DFT results

Q: What does DFT-PBEsol give for the scandium bismuth sulfide Sc4Bi3S (Cmmm, orthorhombic)?
A: The lowest optical phonon at the zone centre (negative if imaginary) is 55.09 cm⁻¹.

Q: What does DFT-HSE06 give for the Ba-Mg-Al compound Ba4Mg3Al (P4/mmm, tetragonal)?
A: The lowest optical phonon at the zone centre (negative if imaginary) is 41.07 cm⁻¹.

Task: estimate the DFT-PBEsol result for the Zn-Pd-Ga-Al compound Zn3PdGa2Al3 (P-62m, hexagonal).
Answer: lowest optical phonon at the zone centre (negative if imaginary) 48.80 cm⁻¹

Task: estimate the PET-OMAD-S+D3(BJ) (machine-learned potential) result for the rubidium zinc tin telluride Rb2ZnSnTe4 (I-42m, tetragonal).
Answer: lowest optical phonon at the zone centre (negative if imaginary) 39.59 cm⁻¹

Task: estimate the MACE-MPA-0 (machine-learned potential) result for CeRuSbO (P4/nmm).
Answer: lowest optical phonon at the zone centre (negative if imaginary) 71.37 cm⁻¹

Task: estimate the BEEF-vdW result for Cs2NaBi (P63/mmc) (remark: doubtful: the result may have an error that comes from the set-up or the analysis).
Answer: lowest optical phonon at the zone centre (negative if imaginary) -71.57 cm⁻¹

Task: estimate the PET-OMat-S (machine-learned potential) result for the Ni-Ag compound Ni7Ag (Fmm2, orthorhombic).
Answer: lowest optical phonon at the zone centre (negative if imaginary) 97.75 cm⁻¹

Task: estimate the DFT-PBEsol result for the La-Ag-In compound LaAgIn5 (P4/mmm, tetragonal).
Answer: lowest optical phonon at the zone centre (negative if imaginary) 57.05 cm⁻¹

Q: What does DFT-PBEsol give for SrZn2Au2Al2 (R-3m)?
A: The lowest optical phonon at the zone centre (negative if imaginary) is 32.62 cm⁻¹.

Task: estimate the rVV10 result for C4H5N3Se5 (P-1, triclinic) (remark: doubtful: the cell isn't fully relaxed).
Answer: lowest optical phonon at the zone centre (negative if imaginary) 29.46 cm⁻¹

Task: estimate the PET-OMAD-S (machine-learned potential) result for the hafnium niobium tungsten carbide HfNb2WC4 (R3m, rhombohedral).
Answer: lowest optical phonon at the zone centre (negative if imaginary) 79.71 cm⁻¹

Task: estimate the SevenNet-0 (machine-learned potential) result for FeNi5Pd (Imm2).
Answer: lowest optical phonon at the zone centre (negative if imaginary) 62.49 cm⁻¹

Task: estimate the DFT-r2SCAN result for tetragonal cesium superoxide (I4/mmm, tetragonal) (+1.2% (001) biaxial strain).
Answer: lowest optical phonon at the zone centre (negative if imaginary) 124.5 cm⁻¹

Task: estimate the PET-OMat-S (machine-learned potential) result for LiHgSeH (R-3m).
Answer: lowest optical phonon at the zone centre (negative if imaginary) -121.3 cm⁻¹

Task: estimate the DFT-HSE06 result for YRh2B2C (I4/mmm, tetragonal) (at 5 GPa).
Answer: lowest optical phonon at the zone centre (negative if imaginary) 114.7 cm⁻¹

Q: What does MACE-MPA-0 (machine-learned potential) give for the Ta-Ni compound TaNi7 (P-6m2, hexagonal)?
A: The lowest optical phonon at the zone centre (negative if imaginary) is 92.88 cm⁻¹.

Task: estimate the DFT-PBEsol result for the Co-Ni-Cu-Al compound Co2NiCuAl4 (Amm2, orthorhombic).
Answer: lowest optical phonon at the zone centre (negative if imaginary) 95.60 cm⁻¹

Task: estimate the WC result for the cesium rubidium gold antimonide CsRb2Au3Sb2 (R-3m, rhombohedral).
Answer: lowest optical phonon at the zone centre (negative if imaginary) 28.52 cm⁻¹

Task: estimate the MACE-MPA-0 (machine-learned potential) result for Cu2STe (I-42d).
Answer: lowest optical phonon at the zone centre (negative if imaginary) 61.21 cm⁻¹

Q: What does DFT-PBEsol give for SrCuAsF (P4/nmm, tetragonal)?
A: The lowest optical phonon at the zone centre (negative if imaginary) is 56.89 cm⁻¹.

Task: estimate the SOGGA result for a freestanding sheet of GeSeTe (-1% in-plane biaxial strain).
Answer: lowest optical phonon at the zone centre (negative if imaginary) 70.50 cm⁻¹

Task: estimate the r2SCAN+rVV10 result for SnSbAs2 (R3m, rhombohedral).
Answer: lowest optical phonon at the zone centre (negative if imaginary) 32.19 cm⁻¹

Q: What does PET-OMAD-S (machine-learned potential) give for the zirconium niobium nitride Zr4NbN4 (I4/m, tetragonal)?
A: The lowest optical phonon at the zone centre (negative if imaginary) is 117.7 cm⁻¹.

Task: estimate the PET-OMat-S (machine-learned potential) result for the W-Ta-Mo-Ni compound WTaMoNi5 (Cm, monoclinic).
Answer: lowest optical phonon at the zone centre (negative if imaginary) 70.64 cm⁻¹